Simulation summary

According to r²SCAN, orthorhombic MgZn2CrN4 (Pmn2_1, #31) (at 300 kelvin) has a frequency below which heat is carried in 100 nm grains (50%) of 90 cm-1 and a frequency below which heat is carried in 100 nm grains (90%) of 209 cm-1. According to GGA-PBEsol, tetragonal LaMnSi (P4/nmm, #129) has a resistivity at 300 K (a) of 240 μΩ cm and a resistivity at 300 K (c) of 180 μΩ cm. At the r2SCAN+rVV10 level, Mg(NO3)2·2H2O (P21/c) shows a rms displacement along one axis at 0 K (Mg) of 0.056 Å, a rms displacement along one axis at 0 K (N) of 0.056 Å, a rms displacement along one axis at 0 K (H) of 0.156 Å and a rms displacement along one axis at 0 K (O) of 0.070 Å. At the r²SCAN level, monoclinic silver(I) selenite (P2_1/c, #14) shows a strongest infrared line of 644 cm-1, a strongest infrared line's intensity of 686 km/mol, a total infrared intensity of 2345 km/mol and a highest polar longitudinal frequency of 757 cm-1. According to r2SCAN and r2SCAN+rVV10, monoclinic SrAs2O4 (C2, #5) has a refractive indices for light polarised (at θ = 23° from z and φ = 180° from x) of 1.721, a refractive indices for light polarised (at θ = 67° from z and φ = 0° from x) of 1.756 and a refractive indices for light polarised (along b) of 1.860. According to HSE06 + spin-orbit coupling, negative charge carriers (e⁻) in cubic magnesium hexafluorogermanate (Fm-3m, #225) has a Seebeck coefficient at 600 K (doping 1e+18 per cm³) of -513 μV/K, a Seebeck coefficient at 600 K (doping 1e+19 per cm³) of -317 μV/K and a Seebeck coefficient at 600 K (doping 1e+20 per cm³) of -138 μV/K. At the r2SCAN and r2SCAN+rVV10 level, HfSeS (P3m1) (remark: signs depend on the cell's orientation) shows an ions' part of the Pockels coefficient (r51) of -2.78 pm/V, an ions' part of the Pockels coefficient (r22) of -0.79 pm/V, an ions' part of the Pockels coefficient (r33) of -0.60 pm/V and an ions' part of the Pockels coefficient (r13) of 0.60 pm/V. According to r2SCAN + spin-orbit coupling, negative charge carriers (e⁻) in trigonal BaTaSbO6 (P-31c, #163) has a Seebeck coefficient at 600 K (doping 1e+18 per cm³) of -627 μV/K, a Seebeck coefficient at 600 K (doping 1e+19 per cm³) of -429 μV/K, a Seebeck coefficient at 600 K (doping 1e+20 per cm³) of -232 μV/K and a Seebeck coefficient at 600 K (doping 1e+21 per cm³) of -56 μV/K. At the r²SCAN level, orthorhombic LS2 (Pbcn, #60) shows a mean phonon frequency (Li) of 411 cm-1, a mean phonon frequency (Si) of 598 cm-1 and a mean phonon frequency (O) of 520 cm-1. According to r²SCAN, trigonal BaCaGa4O8 (P-31m, #162) has a highest phonon frequency of 884 cm-1, a highest longitudinal phonon frequency at gamma of 884 cm-1, a mean phonon frequency of 344 cm-1, a Debye temperature of the mean phonon frequency of 660 K, a widest phonon gap of 127 cm-1 and a zero point energy of 63.9 meV/atom. According to HSE06 + spin-orbit coupling, negative charge carriers (e⁻) in orthorhombic BaH2TeO2F4 (Pmn2_1, #31) (remark: The electrons are so heavy that they may hop rather than move in bands, which the calculation assumes) has a Seebeck coefficient at 900 K (doping 1e+18 per cm³) of -817 μV/K, a Seebeck coefficient at 900 K (doping 1e+19 per cm³) of -619 μV/K, a Seebeck coefficient at 900 K (doping 1e+20 per cm³) of -420 μV/K and a Seebeck coefficient at 900 K (doping 1e+21 per cm³) of -218 μV/K. At the HSE06 + spin-orbit coupling level, negative charge carriers (e⁻) in tetragonal BeCdGe2P4 (I-4, #82) shows a highest power factor over relaxation time (300 K) of 16 ×10¹⁰ W/(m K² s), a highest power factor over relaxation time (600 K) of 57 ×10¹⁰ W/(m K² s) and a highest power factor over relaxation time (900 K) of 100 ×10¹⁰ W/(m K² s). According to r2SCAN+U, monoclinic LaCo3O6 (C2/m, #12) has a static dielectric constant of 12. At the r2SCAN+U level, tetragonal BaCo4Sb2O12 (I4/m, #87) shows a vibrational free energy (50 K) of 79 meV/atom, a vibrational free energy (100 K) of 78 meV/atom, a vibrational free energy (200 K) of 72 meV/atom, a vibrational free energy (298 K) of 59 meV/atom, a vibrational free energy (600 K) of -13 meV/atom and a vibrational free energy (1000 K) of -163 meV/atom. At the r²SCAN level, tetragonal zinc aluminum sulfide (I-4, #82) (at 300 kelvin) shows a lattice thermal conductivity within one 100 nm grain (a) of 5.5 W/(m K), a lattice thermal conductivity within one 100 nm grain (b) of 5.5 W/(m K) and a lattice thermal conductivity within one 100 nm grain (c) of 6.1 W/(m K). At the r²SCAN level, Ba2GeSi3O10 (P21) shows an elastic constant (C11) of 78.0 GPa, an elastic constant (C12) of 38.7 GPa, an elastic constant (C13) of 21.2 GPa, an elastic constant (C22) of 100 GPa, an elastic constant (C23) of 35.7 GPa and an elastic constant (C33) of 137 GPa. According to r2SCAN + spin-orbit coupling, holes in the valence band of orthorhombic InSbSe3 (Cmc2_1, #36) (remark: The undoped crystal's own electrons and holes change the coefficient by 10 μV/K or more up to 10¹⁸ per cm³ at 600 K and up to 10¹⁹ at 900 K, and the second set's often at heavier doping and lower temperature too. Those values, of which some even have their sign reversed, hang on the gap, and on giving electrons and holes the same relaxation time. r2SCAN usually makes a gap too narrow. HSE06 gives these bands a gap of 0.58 eV) has a Seebeck coefficient at 300 K (doping 1e+18 per cm³) of 434 μV/K, a Seebeck coefficient at 300 K (doping 1e+19 per cm³) of 248 μV/K, a Seebeck coefficient at 300 K (doping 1e+20 per cm³) of 121 μV/K and a Seebeck coefficient at 300 K (doping 1e+21 per cm³) of 46 μV/K. According to r2SCAN and r2SCAN+rVV10, cubic Tl3TaS4 (I-43m, #217) has an electronic permittivity of 6.38, an ionic permittivity of 10.5, a refractive index of 2.53, a birefringence of 0.000, a reflectance below the gap of 0.187 and an electronic polarisability of 34.3 Å³ per formula unit. At the r²SCAN level, orthorhombic LiSmEu2O4 (Pnma, #62) (remark: may be too low, without LO-TO splitting) shows a highest phonon frequency of 644 cm-1. At the r2SCAN+rVV10 level, spinel Y2MgTe4 shows a rms displacement along one axis at 0 K (Y) of 0.044 Å, a rms displacement along one axis at 0 K (Mg) of 0.062 Å and a rms displacement along one axis at 0 K (Te) of 0.042 Å. According to r2SCAN+rVV10, monoclinic MgCdTe2 (Pm, #6) has a highest mode slope of 10.9 cm-1/GPa, a highest mode Gruneisen parameter of 0.90, a least Gruneisen parameter of modes from 50 cm-1 of -0.6 and a bulk modulus of 23 GPa. At the r2SCAN+U level, tetragonal BaYMn2O5 (P4/nmm, #129) (remark: In frozen waves, with the same functional and other k-points, the mode nearest to the one at 52 cm⁻¹ lies at 37, so that frequency is doubtful; In frozen waves, with the same functional and other k-points, the mode nearest to the one at 306 cm⁻¹ lies at 320, so that frequency is doubtful) shows a highest mode slope of 5.2 cm-1/GPa, a highest mode Gruneisen parameter of 1.15 and a bulk modulus of 122 GPa. According to r2SCAN+rVV10, tetragonal AgHg2InS4 (I-42m, #121) (remark: without LO-TO splitting) has a highest zone-center phonon frequency of 311 cm-1. At the r2SCAN+U and HSE06 level, MnAu2F8 (P21/c) shows a highest polar longitudinal frequency of 638 cm-1.